Simulation summary

formula, system, theory, remark, result
a-SiO₂ (1.4 free OH nm⁻²), "etch step (*O)2Si(OH)2 + H2O(g) → (*O)Si(OH)3 + *OH (H2O breaking the Si-O back bond, with a neighbouring group of the surface as the proton's relay; once the site has reacted with 1 H2O), at the Si that starts bonded to O at 1.61, O at 1.63, O at 1.63 and O at 1.64 Å, whose 1.63 Å bond breaks, 1.45 nm² cell", HSE06-D3(BJ)//r²SCAN+rVV10, "r2SCAN+rVV10 missed its lab check on barriers; a higher saddle may lie on the way; one patch of a glass that a learned potential made; one site of one small amorphous model; other bonds change too; the saddle covers only a later part of the step; the surface is metastable, as it has a lower form", E(TS) − E(adsorbed reactants) 2.18 eV; E(TS) − E(separated reactants) 1.52 eV
β-Si3N4(0001) with 6.0 NH2 and 6.0 NH per nm², "reaction N-H* + SiMe2Cl2 → N-SiMe2Cl* + HCl (first ligand exchange), 1.50 nm² cell", RPBE//r²SCAN+rVV10, r2SCAN+rVV10 missed its lab check on barriers, E(TS) − E(adsorbed reactants) 1.25 eV; ΔE‡ relative to separated reactants 1.43 eV
bare Ge(111)-(2×2) surface with adatoms, "reaction SiH3CH3(g) → SiH3* + CH3* (dissociative adsorption; SiH3 goes to the Ge rest atom and CH3 to the Ge adatom) at an adatom and the nearest rest atom (bare Ge and bare Ge), 1.66 nm² cell", rev-vdW-DF2//r²SCAN+rVV10, r2SCAN+rVV10 missed its lab check on barriers, "surface reaction barrier from the adsorbed reactant, E_act 1.69 eV; apparent activation energy (TS relative to the separated reactants) 1.38 eV; reverse barrier 1.92 eV; overall energy barrier (largest rise from any state to a later one) 1.69 eV"
otherwise H-terminated Si(001)-(2×1) with nonrebonded SB steps, "reaction SiCl3* + H* → SiCl2* + HCl(g) (elimination from an adsorbed fragment; the group's Cl leaves with the other site's H) at two neighbouring atoms of a step's edge (Si-SiCl3 and Si-H), 4.73 nm² cell", rev-vdW-DF2//r²SCAN+rVV10, not checked against measurements; a lower path may exist, activation barrier 2.99 eV